{"formula": "3-atom Ru cluster on α-cristobalite SiO2(101) with 4.9 Cl per 100 Å²", "case": "most favorable lying-down configuration", "xc": "r2SCAN+rVV10", "minimum Ru–Ru distance within the cluster [angstrom]": 2.37, "minimum distance to surface Cl atoms [angstrom]": 2.58, "qB(cluster) [e]": 0.07, "Hirshfeld-partitioned net spin moment on the supported cluster [μ_B]": 7.8, "cluster–substrate binding energy excluding the relaxation of the detached cluster (positive = bound) [eV]": 1.07}